{"compound": "the aqueous oxidation of the Si-Si bond of SiH(OSiH3)(SiH3)-SiH3 (a cluster model of silicon's native oxide) by H2O2 with HCl", "system": "3 further explicit waters, etchant at 1 mol/L, its parts already together, one-step oxidation", "method": "LC-ωPBE-D3(BJ)/SMD//B3LYP-D4", "remark": "this method missed its lab check; the change with temperature is unreliable", "log10 of the Eyring rate per bond in s⁻¹ (80 °C, 1 mol/L of preassociated etchant)": -7.8}
{"compound": "reaction Si(SiH₃)(OH)₂-SiH₃ + HF (Si-Si cleavage, aqueous, Si cluster model)", "system": "4 further explicit waters, etchant at 1 mol/L, associative path", "method": "DLPNO-CCSD(T)/CBS//B3LYP-D4 plus ωB97M-V/SMD solvation", "remark": "this method missed its lab check; the change with temperature is unreliable", "log10 of the Eyring rate per bond in s⁻¹ (80 °C, 1 mol/L of etchant)": -0.7}
{"compound": "the aqueous cleavage of the Si-O bond of Si(OSiH3)(OH)2-OSiH3 (a cluster model of SiO2) by acid hydrolysis with H3O⁺", "system": "1 further explicit water, etchant at 1 mol/L, associative path", "method": "r²SCAN-D4/SMD//B3LYP-D4", "remark": "this method missed its lab check; the change with temperature is unreliable; with so few waters the barrier may be far off", "log10 of the Eyring rate per bond in s⁻¹ (80 °C, 1 mol/L of etchant)": -0.8, "log10 of the Eyring rate per bond in s⁻¹ (160 °C, 1 mol/L of etchant)": 0.2}
{"compound": "the aqueous cleavage of the Si-N bond of SiH(OH)2-NHSiH3 (a cluster model of silicon nitride) by F⁻ with NH4⁺", "system": "3 further explicit waters, etchant at 1 mol/L, its parts already together, associative path", "method": "ωB97M-V/C-PCM//B3LYP-D4", "remark": "this method missed its lab check; the change with temperature is unreliable; ωB97M-V's Si-N barriers are far below those from measured etch rates", "log10 of the Eyring rate per bond in s⁻¹ (80 °C, 1 mol/L of preassociated etchant)": 3.4}
{"compound": "the aqueous cleavage of the Si-O bond of Si(OH)-O at a corner of the cube Si8O12, whose other corners bear H (a cluster model of SiO2) by water (helped by H3PO4)", "system": "3 further explicit waters, etchant at 1 mol/L, associative path", "method": "LC-ωPBE-D3(BJ)/SMD//B3LYP-D4", "remark": "this method missed its lab check; the change with temperature is unreliable", "log10 of the Eyring rate per bond in s⁻¹ (80 °C, 1 mol/L of etchant)": -2.4, "log10 of the Eyring rate per bond in s⁻¹ (160 °C, 1 mol/L of etchant)": -1.7}
{"compound": "the aqueous cleavage of the Si-N bond of Si(CH3)2(NH2)-NHSiH3 (a cluster model of SiCN) by two HF", "system": "3 further explicit waters, etchant at 1 mol/L, its parts already together, associative path", "method": "LC-ωPBE-D3(BJ)/SMD//B3LYP-D4", "remark": "this method missed its lab check; the change with temperature is unreliable; ωB97M-V's Si-N barriers are far below those from measured etch rates", "log10 of the Eyring rate per bond in s⁻¹ (80 °C, 1 mol/L of preassociated etchant)": 7.5}
{"compound": "the aqueous cleavage of the Zr-O bond of Zr(OH)3-OSi(OH)3 (a cluster model of a silicate of Zr) by HF with H3O⁺", "system": "3 further explicit waters, etchant at 1 mol/L, its parts already together, a path on which the metal first binds the new group", "method": "ωB97M-V/C-PCM//B3LYP-D4", "remark": "this method missed its lab check; the change with temperature is unreliable; the metal has fewer neighbors than in many solids, so may react far more easily than its film; the metal may hold too few waters; ωB97M-V's barriers on metals are below measured ones; forms with a further bridge, which can be much lower, were left out", "log10 of the Eyring rate per bond in s⁻¹ (80 °C, 1 mol/L of preassociated etchant)": 3.1}
{"compound": "Al-O bond breaking by HCl(aq) in Al₂O₃ modeled as an Al(OH)F(H₂O)-OAl(OH)₂(H₂O) cluster", "system": "3 further explicit waters, etchant at 1 mol/L, its parts already together, a path on which the metal first binds the new group", "method": "LC-ωPBE-D3(BJ)/SMD//B3LYP-D4", "remark": "this method missed its lab check; the change with temperature is unreliable; the metal has fewer neighbors than in many solids, so may react far more easily than its film; the metal may hold too few waters; ωB97M-V's barriers on metals are below measured ones; forms with a further bridge, which can be much lower, were left out", "log10 of the Eyring rate per bond in s⁻¹ (80 °C, 1 mol/L of preassociated etchant)": 3.7}
{"compound": "the aqueous cleavage of the Si-O bond of SiF3-OSn(OH)3 (a cluster model of a silicate of Sn) by HF with H3O⁺", "system": "3 further explicit waters, etchant at 1 mol/L, its parts already together, associative path", "method": "r²SCAN-D4/SMD//B3LYP-D4", "remark": "this method missed its lab check; the change with temperature is unreliable; the metal has fewer neighbors than in many solids, so may react far more easily than its film; the metal may hold too few waters; forms with a further bridge, which can be much lower, were left out", "log10 of the Eyring rate per bond in s⁻¹ (80 °C, 1 mol/L of preassociated etchant)": 8.3}
{"compound": "aqueous-phase scission of the indium–oxygen bond in In(OH)₂(H₂O)-OIn(OH)₂(H₂O) (a molecular model for In₂O₃) by the OH⁻ ion", "system": "3 further explicit waters, etchant at 1 mol/L, hydrolysis", "method": "r²SCAN-D4/SMD//B3LYP-D4", "remark": "this method missed its lab check; the change with temperature is unreliable; the metal has fewer neighbors than in many solids, so may react far more easily than its film; the metal may hold too few waters; ωB97M-V's barriers on metals are below measured ones; forms with a further bridge, which can be much lower, were left out", "log10 of the Eyring rate per bond in s⁻¹ (80 °C, 1 mol/L of etchant)": 8.2}
{"compound": "oxidation of the Si–Sn bond in the SiGeSn cluster model SiH₂(OH)-SnH₃ by H₂O₂ in aqueous solution", "system": "3 further explicit waters, etchant at 1 mol/L, multistep oxidation", "method": "PBE0-D3(BJ)/SMD//B3LYP-D4", "remark": "this method missed its lab check", "log10 of the Eyring rate per bond in s⁻¹ (25 °C, 1 mol/L of etchant)": 0.5}
{"compound": "aqueous-phase scission of the silicon–germanium bond in SiH₂(GeH₃)-GeH₃ (a molecular model for SiGe) by the F⁻ ion", "system": "6 further explicit waters, etchant at 1 mol/L, associative path", "method": "PBE0-D3(BJ)/SMD//B3LYP-D4", "remark": "this method missed its lab check; the change with temperature is unreliable; ωB97M-V's barriers for Ge and SiGe are far above those from measured etch rates", "log10 of the Eyring rate per bond in s⁻¹ (80 °C, 1 mol/L of etchant)": -1.0}
{"compound": "Si–N bond cleavage in Si(NHSiH₃)(NH₂)₂-NH₂ (a silicon nitride cluster model) by OH⁻ with N(CH₃)₄⁺ in aqueous solution", "system": "3 further explicit waters, etchant at 1 mol/L, its parts already together, associative path", "method": "r²SCAN-D4/SMD//B3LYP-D4", "remark": "this method missed its lab check; the change with temperature is unreliable; ωB97M-V's Si-N barriers are far below those from measured etch rates", "log10 of the Eyring rate per bond in s⁻¹ (80 °C, 1 mol/L of preassociated etchant)": 1.3}
{"compound": "hydrolysis of the Ge–O bond in the SiGe cluster model GeH₂(SiH₃)-OH by H2O in aqueous solution", "system": "3 further explicit waters, in pure water, associative path", "method": "DLPNO-CCSD(T)/CBS//B3LYP-D4 plus ωB97M-V/SMD solvation", "remark": "this method missed its lab check; the change with temperature is unreliable", "log10 of the Eyring rate per bond in s⁻¹ (80 °C, in pure water)": -6.0, "log10 of the Eyring rate per bond in s⁻¹ (160 °C, in pure water)": -4.0}
{"compound": "aqueous cleavage of the Si-O bond of Si(C(CH3)3)(CH3)2-OSiH3 (a cluster model of a silylated oxide or low-k film) by HF with H3O⁺", "system": "3 further explicit waters, etchant at 1 mol/L, its parts already together, direct path with no adduct", "method": "PBE0-D3(BJ)/SMD//B3LYP-D4", "remark": "this method missed its lab check; the change with temperature is unreliable", "log10 of the Eyring rate per bond in s⁻¹ (80 °C, 1 mol/L of preassociated etchant)": -5.2}
{"compound": "Si-N bond rupture at SiF₂-NH in the SiF₂NH(SiH₂NH)₃ ring by F⁻ in aqueous solution, as a cluster model of SiN_x", "system": "3 further explicit waters, etchant at 1 mol/L, associative path", "method": "LC-ωPBE-D3(BJ)/SMD//B3LYP-D4", "remark": "this method missed its lab check; the change with temperature is unreliable; ωB97M-V's Si-N barriers are far below those from measured etch rates", "log10 of the Eyring rate per bond in s⁻¹ (80 °C, 1 mol/L of etchant)": 2.4}
{"compound": "Si–N bond rupture upon HF attack on the silicon nitride model compound SiF₃-NHSiF₃ in aqueous media", "system": "3 further explicit waters, etchant at 1 mol/L, associative path", "method": "ωB97M-V/C-PCM//B3LYP-D4", "remark": "this method missed its lab check; the change with temperature is unreliable; ωB97M-V's Si-N barriers are far below those from measured etch rates", "log10 of the Eyring rate per bond in s⁻¹ (80 °C, 1 mol/L of etchant)": 7.0}
{"compound": "Si–N bond rupture upon HF attack on the silicon nitride model compound SiF₃-N(SiH₃)₂ in aqueous media", "system": "no further explicit waters, etchant at 1 mol/L, associative path", "method": "PBE0-D3(BJ)/SMD//B3LYP-D4", "remark": "this method missed its lab check; the change with temperature is unreliable; ωB97M-V's Si-N barriers are far below those from measured etch rates", "log10 of the Eyring rate per bond in s⁻¹ (80 °C, 1 mol/L of etchant)": -1.9}
{"compound": "aqueous oxidation of the Si-H bond of Si-H on the dimer of a nine-atom cage cut from Si(100) and capped with H (a cluster model of silicon) by H2SO5", "system": "3 further explicit waters, etchant at 1 mol/L, its parts already together, one-step oxidation", "method": "ωB97M-V/C-PCM//B3LYP-D4", "remark": "this method missed its lab check; the change with temperature is unreliable; B3LYP-D4 and ωB97M-V disagree, so the saddle may be misplaced; probably too high, as this functional overestimates saddles with a long O-O bond", "log10 of the Eyring rate per bond in s⁻¹ (80 °C, 1 mol/L of preassociated etchant)": -10.2, "log10 of the Eyring rate per bond in s⁻¹ (130 °C, 1 mol/L of preassociated etchant)": -8.4}
{"compound": "aqueous cleavage of the Hf-O bond of Hf(OH)3-OY(OH)2(H2O) (a cluster model of doped or mixed HfO2) by water", "system": "3 further explicit waters, in pure water, hydrolysis", "method": "ωB97M-V/C-PCM//B3LYP-D4", "remark": "this method missed its lab check; the change with temperature is unreliable; the metal has fewer neighbors than in many solids, so may react far more easily than its film; the metal may hold too few waters; ωB97M-V's barriers on metals are below measured ones; forms with a further bridge, which can be much lower, were left out", "log10 of the Eyring rate per bond in s⁻¹ (80 °C, in pure water)": 6.9, "log10 of the Eyring rate per bond in s⁻¹ (160 °C, in pure water)": 8.2}
{"compound": "aqueous cleavage of the Si-Si bond of SiF₃-SiF₃ (a cluster model of silicon) by water", "system": "3 further explicit waters, in pure water, associative path", "method": "PBE0-D3(BJ)/SMD//B3LYP-D4", "remark": "this method missed its lab check; the change with temperature is unreliable", "log10 of the Eyring rate per bond in s⁻¹ (80 °C, in pure water)": 4.3, "log10 of the Eyring rate per bond in s⁻¹ (160 °C, in pure water)": 5.9}
{"compound": "Si–Si bond scission in SiH₂(OH)-SiH₃ (Si cluster model) by aqueous F⁻ in the presence of NH₄⁺", "system": "3 further explicit waters, etchant at 1 mol/L, its parts already together, associative path", "method": "LC-ωPBE-D3(BJ)/SMD//B3LYP-D4", "remark": "this method missed its lab check; the change with temperature is unreliable", "log10 of the Eyring rate per bond in s⁻¹ (80 °C, 1 mol/L of preassociated etchant)": 0.2}
{"compound": "the aqueous cleavage of the Si-C bond of Si(OH)2F-CH3 (a cluster model of a low-k organosilicate) by water (helped by NH3)", "system": "3 further explicit waters, etchant at 1 mol/L, associative path", "method": "LC-ωPBE-D3(BJ)/SMD//B3LYP-D4", "remark": "this method missed its lab check; the change with temperature is unreliable", "log10 of the Eyring rate per bond in s⁻¹ (80 °C, 1 mol/L of etchant)": -12.0}
{"compound": "aqueous-phase reaction of F⁻/NH₄⁺ with the low-k OSG model cluster Si(CH₃)₂(OH)–OSi(OH)₃ that breaks the Si–O bond", "system": "3 further explicit waters, etchant at 1 mol/L, its parts already together, associative path", "method": "LC-ωPBE-D3(BJ)/SMD//B3LYP-D4", "remark": "this method missed its lab check; the change with temperature is unreliable", "log10 of the Eyring rate per bond in s⁻¹ (80 °C, 1 mol/L of preassociated etchant)": -0.3}
{"compound": "aqueous-phase scission of the tin–oxygen bond in Sn(OH)₃-OSn(OH)₃ (a molecular model for SnO₂) by the OH⁻ ion", "system": "4 further explicit waters, etchant at 1 mol/L, hydrolysis", "method": "r²SCAN-D4/SMD//B3LYP-D4", "remark": "this method missed its lab check; the change with temperature is unreliable; the metal has fewer neighbors than in many solids, so may react far more easily than its film; the metal may hold too few waters; ωB97M-V's barriers on metals are below measured ones; forms with a further bridge, which can be much lower, were left out", "log10 of the Eyring rate per bond in s⁻¹ (80 °C, 1 mol/L of etchant)": 5.9}
{"compound": "hydrolytic cleavage of the scandium–nitrogen bond of the ScN model compound Sc(OH)F(H₂O)-NHSc(OH)₂(H₂O) by H₃O⁺ in aqueous acid", "system": "3 further explicit waters, etchant at 1 mol/L, hydrolysis", "method": "LC-ωPBE-D3(BJ)/SMD//B3LYP-D4", "remark": "this method missed its lab check; the change with temperature is unreliable; the metal has fewer neighbors than in many solids, so may react far more easily than its film; the metal may hold too few waters; ωB97M-V's barriers on metals are below measured ones; forms with a further bridge, which can be much lower, were left out", "log10 of the Eyring rate per bond in s⁻¹ (80 °C, 1 mol/L of etchant)": 4.5, "log10 of the Eyring rate per bond in s⁻¹ (160 °C, 1 mol/L of etchant)": 5.9}
{"compound": "acetolysis of the Si-N bond of the silicon nitride cluster model Si(NHSiH₃)₂F-NHSiH₃ by acetic acid in aqueous solution", "system": "3 further explicit waters, etchant at 1 mol/L, associative path", "method": "ωB97M-V/C-PCM//B3LYP-D4", "remark": "this method missed its lab check; the change with temperature is unreliable; ωB97M-V's Si-N barriers are far below those from measured etch rates", "log10 of the Eyring rate per bond in s⁻¹ (80 °C, 1 mol/L of etchant)": 2.1}
{"compound": "aqueous-phase scission of the silicon–oxygen bond in SiF₃-OSiF₃ (a molecular model for SiO₂) by the OH⁻ ion", "system": "3 further explicit waters, etchant at 1 mol/L, associative path", "method": "r²SCAN-D4/SMD//B3LYP-D4", "remark": "this method missed its lab check; the change with temperature is unreliable", "log10 of the Eyring rate per bond in s⁻¹ (80 °C, 1 mol/L of etchant)": 6.6}
{"compound": "hydrolytic cleavage of the indium–arsenic bond of the InAs model compound InCl₂(H₂O)-AsH₂ by H₃O⁺ in aqueous acid", "system": "3 further explicit waters, etchant at 1 mol/L, hydrolysis", "method": "ωB97M-V/SMD//B3LYP-D4", "remark": "this method missed its lab check; the metal has fewer neighbors than in many solids, so may react far more easily than its film; the metal may hold too few waters; ωB97M-V's barriers on metals are below measured ones", "log10 of the Eyring rate per bond in s⁻¹ (25 °C, 1 mol/L of etchant)": 0.2}
{"compound": "Ge-O bond breaking by HF(aq) in GeO modeled as a Ge(OH)-OGeOH cluster", "system": "3 further explicit waters, etchant at 1 mol/L, associative path", "method": "ωB97M-V/C-PCM//B3LYP-D4", "remark": "this method missed its lab check; the change with temperature is unreliable; rough, as its top isn't a saddle", "log10 of the Eyring rate per bond in s⁻¹ (80 °C, 1 mol/L of etchant)": 7.1}
{"compound": "aqueous-phase scission of the indium–nitrogen bond in In(OH)F(H₂O)-NHIn(OH)₂(H₂O) (a molecular model for InN) by the OH⁻ ion", "system": "3 further explicit waters, etchant at 1 mol/L, hydrolysis", "method": "LC-ωPBE-D3(BJ)/SMD//B3LYP-D4", "remark": "this method missed its lab check; the change with temperature is unreliable; the metal has fewer neighbors than in many solids, so may react far more easily than its film; the metal may hold too few waters; ωB97M-V's barriers on metals are below measured ones; forms with a further bridge, which can be much lower, were left out", "log10 of the Eyring rate per bond in s⁻¹ (80 °C, 1 mol/L of etchant)": 3.2}
{"compound": "HF-mediated Si-O bond rupture of Si(C(CH₃)₃)(OH)₂-OSiH₃ with H₃O⁺ in aqueous solution, a cluster model of a low-dielectric-constant film or silane monolayer", "system": "3 further explicit waters, etchant at 1 mol/L, its parts already together, associative path", "method": "r²SCAN-D4/SMD//B3LYP-D4", "remark": "this method missed its lab check; the change with temperature is unreliable", "log10 of the Eyring rate per bond in s⁻¹ (80 °C, 1 mol/L of preassociated etchant)": 0.1}